Ga7P3As3Sb [R3m, rhombohedral], +1.2% uniaxial strain along [0001] by GGA-PBEsol => strain energy 1.324 meV/atom, uniaxial stress (tension positive) 1.566 GPa
ordered ThSi0.5Ge0.5Se [Immm, orthorhombic] by optB86b-vdW (remark: doubtful: it includes the strain energy of another functional's geometry) => ΔH_mix relative to ThSiSe (I4/mmm) and ThGeSe (I4/mmm) 3.325 meV/atom